First-principles data

## amorphous In-Zn oxide (In:Zn = 1:2), random O atom, defect-free
LAK with a full core hole on r²SCAN geometries results
remark: such values missed their lab check; a learned potential made the glass
mean O K-edge absorption onset over 56 sites (cross-section threshold 0.25 Mb, 1 eV broadening, calibrated to the measured ZnO peak): 531.70 eV
lower end of the range of oxygen K-edge onsets across 56 sites (defined at 0.25 Mb, 1 eV spectral broadening, energy axis calibrated with the measured ZnO peak): 530.97 eV
max E_onset of the O K edge (56 sites, σ_abs = 0.25 Mb, broadening 1 eV, aligned to exp. ZnO peak): 532.45 eV
1σ spread in the O K-edge onset energy across 56 sites: 0.30 eV
mean O K-edge onset energy of the 4 sites coordinated by 2 In and 1 Zn (at a cross section of 0.25 Mb, 1 eV broadening, aligned to the experimental ZnO peak): 531.31 eV
mean O K-edge onset energy of the 17 sites coordinated by 2 In and 2 Zn (at a cross section of 0.25 Mb, 1 eV broadening, aligned to the experimental ZnO peak): 531.63 eV

## amorphous In-Zn oxide (In:Zn = 5:1), O atom (neighbours Zn at 2.08 Å (which has 4 O), In at 2.09 Å (5 O), In at 2.17 Å (5 O), In at 2.37 Å (6 O)), defect-free, quenched sample 1, 1 eV broadening, energy scale calibrated to ZnO's measured peak
r²SCAN with a full core hole results
remark: such values missed their lab check; a learned potential made the glass
O K-edge absorption onset at a cross section of 0.25 Mb: 531.52 eV
O K-edge XAS intensity-weighted average energy (IWAE, 528–548 eV): 538.02 eV
position of the 1st of 3 absorption peaks at the O K edge: 533.2 eV
photon energy of O K-edge absorption peak 2 of 3: 537.4 eV
oxygen K-edge NEXAFS peak position (3rd peak out of 3): 545.8 eV

## amorphous InGaZnO4 (cooled at 270 K/ps), O atom (neighbours Ga at 1.84 Å (which has 4 O), Ga at 1.91 Å (5 O), Zn at 2.02 Å (5 O)), defect-free, quenched sample 5, 1 eV broadening, energy scale calibrated to ZnO's measured peak
r²SCAN with a full core hole results
remark: such values missed their lab check; a learned potential made the glass
O K-edge absorption onset at a cross section of 0.25 Mb: 532.21 eV
O K-edge XAS intensity-weighted average energy (IWAE, 528–548 eV): 538.96 eV
position of the 1st of 3 absorption peaks at the O K edge: 534.3 eV
photon energy of O K-edge absorption peak 2 of 3: 537.9 eV
oxygen K-edge NEXAFS peak position (3rd peak out of 3): 545.5 eV

## a-InGaZnO (In:Ga:Zn = 2:1:3), O atom (neighbours Zn at 1.96 Å (which has 4 O), In at 2.09 Å (5 O), In at 2.13 Å (6 O), In at 2.40 Å (6 O)), no defects, quench #6, broadening = 1 eV, energy calibrated to expt. ZnO peak
r²SCAN with half a core hole results
remark: such values missed their lab check; a learned potential made the glass
O K-edge absorption onset at a cross section of 0.25 Mb: 531.48 eV
O K-edge XAS intensity-weighted average energy (IWAE, 528–548 eV): 538.59 eV
position of the 1st of 3 absorption peaks at the O K edge: 532.9 eV
photon energy of O K-edge absorption peak 2 of 3: 536.4 eV
oxygen K-edge NEXAFS peak position (3rd peak out of 3): 546.9 eV

## a-InGaZnO (In:Ga:Zn = 1:4:1), O atom (neighbours Ga at 1.80 Å (which has 4 O), Ga at 1.81 Å (4 O), Ga at 2.03 Å (6 O)), no defects, quench #6, broadening = 1 eV, energy calibrated to expt. ZnO peak
LAK with a full core hole on r²SCAN geometries results
remark: such values missed their lab check; a learned potential made the glass
O K-edge absorption onset at a cross section of 0.25 Mb: 532.51 eV
O K-edge XAS intensity-weighted average energy (IWAE, 528–548 eV): 538.82 eV
position of the 1st of 3 absorption peaks at the O K edge: 535.3 eV
photon energy of O K-edge absorption peak 2 of 3: 539.7 eV
oxygen K-edge NEXAFS peak position (3rd peak out of 3): 545.7 eV

## amorphous In-Ga oxide (In:Ga = 2:1), O atom (neighbours Ga at 1.84 Å (which has 5 O), In at 2.06 Å (7 O), In at 2.13 Å (6 O)), defect-free, quenched sample 2, 1 eV broadening, energy scale calibrated to ZnO's measured peak
LAK with a full core hole on r²SCAN geometries results
remark: such values missed their lab check; a learned potential made the glass
O K-edge absorption onset at a cross section of 0.25 Mb: 531.86 eV
O K-edge XAS intensity-weighted average energy (IWAE, 528–548 eV): 538.89 eV
position of the 1st of 5 absorption peaks at the O K edge: 533.4 eV
photon energy of O K-edge absorption peak 2 of 5: 535.2 eV
oxygen K-edge NEXAFS peak position (3rd peak out of 5): 537.7 eV
energy of the 4th of 5 peaks in the oxygen K-edge X-ray absorption spectrum: 540.9 eV

## In-Ga-O in the amorphous phase (In:Ga at. ratio 1:1), O atom (neighbours Ga at 1.82 Å (which has 4 O), Ga at 1.86 Å (5 O), In at 2.09 Å (5 O)), no defects, quench #6, broadening = 1 eV, energy calibrated to expt. ZnO peak
LAK with a full core hole on r²SCAN geometries results
remark: such values missed their lab check; a learned potential made the glass
O K-edge absorption onset at a cross section of 0.25 Mb: 532.88 eV
O K-edge XAS intensity-weighted average energy (IWAE, 528–548 eV): 538.51 eV
position of the 1st of 3 absorption peaks at the O K edge: 536.2 eV
photon energy of O K-edge absorption peak 2 of 3: 538.5 eV
oxygen K-edge NEXAFS peak position (3rd peak out of 3): 544.6 eV

## amorphous Ga-Zn oxide (Ga:Zn = 5:1), O atom (neighbours Ga at 1.84 Å (which has 4 O), Ga at 1.93 Å (5 O), Zn at 1.97 Å (4 O)), defect-free, quenched sample 4, 1 eV broadening, energy scale calibrated to ZnO's measured peak
LAK with a full core hole on r²SCAN geometries results
remark: such values missed their lab check; a learned potential made the glass
O K-edge absorption onset at a cross section of 0.25 Mb: 532.52 eV
O K-edge XAS intensity-weighted average energy (IWAE, 528–548 eV): 538.63 eV
position of the 1st of 5 absorption peaks at the O K edge: 534.1 eV
photon energy of O K-edge absorption peak 2 of 5: 535.7 eV
oxygen K-edge NEXAFS peak position (3rd peak out of 5): 538.5 eV
energy of the 4th of 5 peaks in the oxygen K-edge X-ray absorption spectrum: 541.4 eV

## a-InGaZnO (In:Ga:Zn = 1:1:2), O atom (neighbours Ga at 1.83 Å (which has 4 O), Zn at 1.89 Å (3 O), In at 2.11 Å (5 O); 3.67 Å from the defect) at an O vacancy (charge +2; the missing O was bonded to 1 In and 2 Zn; nearest metals Zn at 2.0 Å, Zn at 2.4 Å, In at 2.7 Å, Ga at 3.1 Å and Ga at 3.5 Å), broadening = 1 eV, energy calibrated to expt. ZnO peak
r²SCAN with half a core hole results
remark: such values missed their lab check; a learned potential made the glass
O K-edge absorption onset at a cross section of 0.25 Mb: 531.87 eV
O K-edge XAS intensity-weighted average energy (IWAE, 528–548 eV): 539.06 eV
position of the 1st of 5 absorption peaks at the O K edge: 534.9 eV
photon energy of O K-edge absorption peak 2 of 5: 537.4 eV
oxygen K-edge NEXAFS peak position (3rd peak out of 5): 539.9 eV
energy of the 4th of 5 peaks in the oxygen K-edge X-ray absorption spectrum: 542.4 eV

## amorphous In-Zn oxide (In:Zn = 2:1), O atom (of a hydroxyl; neighbours Zn at 2.04 Å (which has 4 O), In at 2.21 Å (6 O), In at 2.27 Å (5 O); H at 0.981 Å; 0.98 Å from the defect) at interstitial H (charge +1; as a hydroxyl; nearest metals Zn at 2.4 Å, Zn at 2.5 Å, In at 2.6 Å, In at 2.7 Å and In at 2.9 Å), 1 eV broadening, energy scale calibrated to ZnO's measured peak
r²SCAN with half a core hole results
remark: such values missed their lab check; a learned potential made the glass
O K-edge absorption onset at a cross section of 0.25 Mb: 533.83 eV
O K-edge XAS intensity-weighted average energy (IWAE, 528–548 eV): 539.74 eV
position of the 1st of 3 absorption peaks at the O K edge: 536.8 eV
photon energy of O K-edge absorption peak 2 of 3: 539.5 eV
oxygen K-edge NEXAFS peak position (3rd peak out of 3): 545.6 eV

## amorphous In-Ga oxide (In:Ga = 3:1), O atom (neighbours In at 2.10 Å (which has 5 O), In at 2.14 Å (5 O), In at 2.18 Å (5 O); 2.86 Å from the defect) at an O vacancy (charge +2; the missing O was bonded to 4 In; nearest metals In at 2.2 Å, In at 2.4 Å, In at 2.7 Å, In at 2.7 Å and In at 3.3 Å), 1 eV broadening, energy scale calibrated to ZnO's measured peak
r²SCAN with a full core hole results
remark: such values missed their lab check; a learned potential made the glass; includes a lasting rearrangement of the glass
O K-edge absorption onset at a cross section of 0.25 Mb: 530.76 eV
O K-edge XAS intensity-weighted average energy (IWAE, 528–548 eV): 537.95 eV
position of the 1st of 3 absorption peaks at the O K edge: 532.2 eV
photon energy of O K-edge absorption peak 2 of 3: 537.4 eV
oxygen K-edge NEXAFS peak position (3rd peak out of 3): 539.6 eV

## amorphous In-Ga oxide (In:Ga = 1:5), O atom (neighbours Ga at 1.86 Å (which has 4 O), Ga at 1.92 Å (5 O), In at 2.12 Å (5 O); 3.59 Å from the defect) at an O vacancy (charge 0; the missing O was bonded to 1 In and 2 Ga; nearest metals Ga at 1.5 Å, In at 1.8 Å, Ga at 2.3 Å, Ga at 3.2 Å and Ga at 3.4 Å), 1 eV broadening, energy scale calibrated to ZnO's measured peak
r²SCAN with a full core hole results
remark: such values missed their lab check; a learned potential made the glass
O K-edge absorption onset at a cross section of 0.25 Mb: 532.45 eV
O K-edge XAS intensity-weighted average energy (IWAE, 528–548 eV): 538.64 eV
position of the 1st of 3 absorption peaks at the O K edge: 534.0 eV
photon energy of O K-edge absorption peak 2 of 3: 538.0 eV
oxygen K-edge NEXAFS peak position (3rd peak out of 3): 541.7 eV